Simulation summary

1. MgCd₅ZnTe₇ [R3m, No. 160], Se on the Te site (Se_Te) (site 5 of 7), 1 of 21 replaced: MACE-MPA-0+D3(BJ) (machine-learned potential) substitutional energy -0.6 eV
2. D022 NbPd₃ [I4/mmm, No. 139], Hf on the Nb site (Hf_Nb), 1 of 9 replaced: PET-OMAD-S (machine-learned potential) substitutional energy -1.5 eV
3. Hf2TiGa2 [P4/mbm], Pb substituting for Ga, 1 in 12: MS1 (remark: doubtful: it includes the strain energy of another functional's geometry) substitutional energy 1.3 eV
4. HfNi₄Al₃ [P4/mmm, No. 123], Cd on the Al site (Cd_Al) (site 3 of 3), 1 of 12 replaced: hybrid DFT (HSE06) substitutional energy 1.4 eV
5. RbCs₃Br₄ [I4/mmm], K dopant on a Rb site, 1 in 5: r2SCAN+D3(BJ)+SOC substitutional energy 0.1 eV
6. MgSb₂P₂O₁₀ [P1, No. 1], C on the P site (C_P) (site 1 of 2), 1 of 6 replaced: hybrid DFT (HSE06) (remark: doubtful) substitutional energy 5.5 eV
7. RbAmCO₅ [P6₃/mmc, No. 194], W on the Am site (W_Am), 1 of 6 replaced: rMS-RPBEl (remark: doubtful: it includes the strain energy of another functional's geometry) substitutional energy 4.8 eV
8. YScN2 [C2], S substituting for N (site 1 of 3), 1 in 24: DFT (PBEsol) substitutional energy 0.0 eV
9. PbSnSSe [P2/m, No. 10], In on the Pb site (In_Pb) (next to 4 S and 2 Se), 1 of 8 replaced: DFT (r2SCAN) (remark: doubtful: the cells may differ in a second way, such as a distortion that only some of them made, so their differences needn't come from the stated change) substitutional energy 0.2 eV
10. tetragonal strontium hafnate, W on the Hf site (W_Hf), 1 of 6 replaced: optB88-vdW (remark: doubtful: it includes the strain energy of another functional's geometry) substitutional energy 6.0 eV
11. Mg2Y3Al [P-3m1], Au substituting for Mg, 1 in 12: hybrid DFT (HSE06) substitutional energy -1.4 eV
12. CaPd2Au4 [I4/mmm], Ga substituting for Au, 1 in 16: hybrid DFT (HSE06) substitutional energy -0.6 eV
13. Sn₂AsTe [R3m, No. 160], P on the As site (P_As), 1 of 7 replaced: hybrid DFT (HSE06) substitutional energy 0.2 eV
14. TaNbMo₅P₇ [P3m1, No. 156], Cl on the P site (Cl_P) (site 2 of 7), 1 of 21 replaced: DFT (r2SCAN) substitutional energy 2.3 eV
15. CaYS₂ [P6₃/mmc, No. 194], Sr on the Ca site (Sr_Ca), 1 of 8 replaced: DFT (PBEsol) substitutional energy 0.1 eV
16. Ba₂Al₇Ge [P4̄m2, No. 115], Si on the Al site (Si_Al) (site 3 of 5), 1 of 28 replaced: DFT (r2SCAN) substitutional energy 0.0 eV